DFT results

## diamond cubic Si, substitutional Y dopant, charge state -1, Y relaxed off-center
PBEsol results
remark: from a small supercell, whose images affect the defect strongly; rough, as it relaxed to another structure than r2SCAN's; that move may be an artifact of one k-point; rough, as its distortion may be an artifact of one k-point
distance r(Y–Si) to the 4th nearest Si (counting atoms neighbouring Y or its site before relaxation): 2.91 angstrom
radial force constant for the 4th shortest Y–Si contact (counting Si atoms neighbouring Y or its unrelaxed site): 3.3 eV/Å²
distance r(Y–Si) to the 5th nearest Si (counting atoms neighbouring Y or its site before relaxation): 2.95 angstrom
radial force constant for the 5th shortest Y–Si contact (counting Si atoms neighbouring Y or its unrelaxed site): 2.6 eV/Å²